Simulation summary

Crystal	Symmetry	Functional	⟨V_Bader⟩(Ca) [Å³]	⟨V_Bader⟩(La) [Å³]	⟨V_Bader⟩(Cu) [Å³]	⟨V_Bader⟩(S) [Å³]
CaLa4Cu6S10	P-1	r2SCAN	12.4	20.6	13.0	24.5